Simulation summary

A pair made of a tungsten substitutional on hafnium and a strontium substitutional on hafnium in monoclinic hafnium(IV) oxide (charge -1, spin 1/2, about C1 symmetry, nucleus: Hf with 7 O at 2.04 to 2.22 Å, 3.39 Å from the atom with the most spin) was studied in PBEsol on HSE06 geometries, where its net spin within the atom's Voronoi cell equals 0.009 electrons.